First-principles data

Crystal, Symmetry, Method, E_f [eV per atom], expt.
diiron nickel tetraoxide, R3m, r2SCAN+U, -1.53, "NiFe2O4 (trevorite, Fd-3m): formation enthalpy = -1.599 eV/atom"